DFT results

According to r²SCAN, ZrTa4B10 (Cmmm) has a net magnetic moment of 0.00 μB per atom.